Calculated properties

formula; case; theory; remark; result
tetragonal (P42/nmc) Hf0.5Zr0.5O2 with Mn on 3.12% of the cation sites and compensating vacancies on 1.56% of the O sites; stress-free, one quasi-random Zr16Hf15MnO63 cell; HSE; not checked against measurements; calculated energy band gap (counting any defect levels) 4.43 eV
oxygen-deficient Sc-doped rutile TiO2 (2 Ti-site Sc and 1 O vacancy in 8 f.u.); min-energy config. found, (001) film, -2% biaxial strain, SG Imm2; DD-PBE0 on r²SCAN+rVV10 geometries; not checked against measurements; calculated energy band gap 3.90 eV
Ca/Ta co-substituted AlN in the layered hexagonal phase, kept flat, with cation-site fractions of 33.3% and 16.7%, respectively; fully relaxed, single Al24Ca16Ta8N48 SQS; r²SCAN; the same calculation in HSE06 missed its lab check; calculated energy band gap (counting any defect levels) 1.80 eV
monoclinic (P21/c) Hf0.5Zr0.5O2 with Sn on 6.25% of the cation sites and uncompensated vacancies on 1.56% of the O sites; stress-free, one quasi-random Hf15Zr15Sn2O63 cell; HSE; not checked against measurements; calculated energy band gap (counting any defect levels) 3.54 eV